Computed values

When w-ZnO with 2.08% Hf and 2.08% compensating vacancies on the cation sublattice (stress-free, one Zn46HfO48 SQS, homogeneous ferroelectric reversal along the path through the layered-hexagonal nonpolar reference) is calculated with r2SCAN+rVV10, the mean distance moved by the anions relative to the cations is 1.180 Å and the average dynamical charge per anion along the switching path is -1.99 e.
We ran transition-state theory with Eckart tunneling on PBE0-D3(BJ)//ωB97X-D3(BJ) on the gas-phase protolysis Ti(N(CH3)2)2Cl2 + HCOOH → Ti(N(CH3)2)2(HCOO)Cl + HCl (remark: the same calculation in ωB97M-V missed its lab check on rates; a lower saddle may exist) and found that its common logarithm of the high-pressure limiting rate coefficient in cm³ molecule⁻¹ s⁻¹ at 100 °C is -15.7, its common logarithm of the high-pressure limiting rate coefficient in cm³ molecule⁻¹ s⁻¹ at 200 °C is -15.6, its common logarithm of the high-pressure limiting rate coefficient in cm³ molecule⁻¹ s⁻¹ at 300 °C is -15.5 and its common logarithm of the high-pressure limiting rate coefficient in cm³ molecule⁻¹ s⁻¹ at 400 °C is -15.4.
When S on O's site next to Si on Hf's site in monoclinic HfO2 [P21/c] (charge -1, spin 1/2, on the O site with 4 Hf at a mean 2.20 Å, about C1 symmetry) is calculated with r2SCAN on HSE06 geometries (remark: this charge is never the stable one), the summed spin population Σρ(Hf) is 0.20 electrons, the summed spin population Σρ(O) is 0.28 electrons, the summed spin population Σρ(S) is 0.14 electrons and the summed spin population Σρ(Si) is 0.39 electrons.
When HCOOH(ads) → CHOH(ads) + O(ads) on Me-amd-precovered (3.1 nm⁻²) Ru(0001) (1.59 nm² cell, Me-amd: N,N'-dimethylacetamidinate) is calculated with optB88-vdW//rev-vdW-DF2 (remark: the same calculation in rev-vdW-DF2 missed its lab check on clean surfaces' barriers; it binds differently on the clean surface; the clean surface's cell may differ in width), the TS energy shift, covered minus clean surface, gas-referenced is 0.51 eV.
We ran LAK on r2SCAN geometries on a Zn atom (bonded to 4 O; 2.78 Å from the defect) at interstitial H (charge -1; as H on metal; nearest metals Zn at 1.8 Å, Zn at 1.8 Å, Zn at 2.6 Å, Zn at 2.8 Å and Zn at 2.8 Å) in Ga-Zn-O in the amorphous phase (Ga:Zn at. ratio 1:5) (remark: such values missed their lab check; a learned potential made the glass; usually not the lowest form at this charge) and found that its ⁶⁷Zn quadrupolar coupling constant C_Q is -15.1 MHz.
When an ordered monolayer of the amine C10H6F17N (R-NH2 → RNH2*, R = 1H,1H,2H,2H-perfluorodecyl) on bare GaN(10-10) (2.43 molecules per nm², 2 per cell) is calculated with r2SCAN+rVV10 on rev-vdW-DF2 geometries (remark: not checked against measurements; protons moved, so the layer isn't quite the equation's product), the energy change per molecule on reaction of the gas with the uncoated surface (negative if energy is released) is -3.14 eV.
When the etch step (*Si)2(*SiBr)SiBr + NH3(g) → (*Si)2(*SiBr)Si(NH2) + HBr(g) (NH3 replacing Br) on bromine-passivated Si(100)-2×1 surface with one bromine atom on each dimer atom (in-plane cell area of 1.18 nm²) is calculated with transition-state theory on RPBE//r2SCAN+rVV10 (remark: r2SCAN+rVV10 missed its lab check on barriers; this method's largest rise lies between other states), the common logarithm of the rate in s⁻¹ per empty site for crossing the barrier from the gas at 1 Torr and 25 °C is -6.2, the common logarithm of the rate in s⁻¹ per empty site for crossing the barrier from the gas at 1 Torr and 250 °C is -2.6 and the common logarithm of the rate in s⁻¹ per empty site for crossing the barrier from the gas at 1 Torr and 600 °C is -0.5.
When Ta_Si at the (112)[1-10] symmetric tilt grain boundary in C11b WSi2 (solute coverage of one atom per 0.82 nm²) is calculated with RPBE (remark: not checked against measurements), the change in Griffith work of interfacial separation per solute atom (Rice-Wang, negative if embrittling), solute at the energetically preferred site on either fracture surface is 0.49 eV.
When a 5-atom Re cluster on bare rutile TiO2(110) (lowest flat-lying form) is calculated with r2SCAN+rVV10 (remark: depends on the slab's thickness), the min. d(Re–Re), intracluster is 2.30 Å, the minimum distance to surface O atoms is 1.91 Å, the Bader net charge on the supported cluster (positive = electron-deficient) is 2.28 e, the cluster-projected net spin moment, Hirshfeld scheme is 0.9 Bohr magnetons and the cluster–substrate binding energy excluding the relaxation of the detached cluster (positive = bound) is 9.61 eV.
We ran r²SCAN on P substituting for B at the As core of a 30° Shockley partial in BAs [F-43m] (Burgers vector 1/6⟨112⟩, line along ⟨110⟩, glide plane (111), core structure: glide set, with its core atoms paired along the line, one defect per 13.5 Å of line) (remark: this method missed its lab check in Si; the clean dislocation would itself be charged) and found that its defect–dislocation binding energy at midgap E_F, q = 0 at the core and q = +2 in the bulk, positive for attraction is 1.54 eV.
We ran binary-encounter-Bethe (BEB) theory on G0W0 levels//ωB97X-D3(BJ) on gaseous AuI2 (name: gold diiodide) (remark: not checked against measurements) and found that its total electron impact ionisation cross-section at 70 eV is 17.2 Å², its total electron impact ionisation cross-section at 100 eV is 16.1 Å², its total electron impact ionisation cross-section at 200 eV is 12.2 Å², its total electron impact ionisation cross-section at 500 eV is 6.97 Å² and its total electron impact ionisation cross-section at 1000 eV is 4.18 Å².
We ran PBEsol ΔSCF on r2SCAN geometries on Be on In's site next to Si on In's site in zinc-blende InP [F-43m] (charge 0, atom: P with 1 Si at 2.31 Å, 1 Be at 2.37 Å and 2 In at 2.62 Å, 2.3 Å from the defect) (remark: such values missed their lab check, which had only other elements; one k-point can split like atoms by about 0.3 eV) and found that its change in phosphorus 2p binding energy from its perfect-crystal value is 0.31 eV.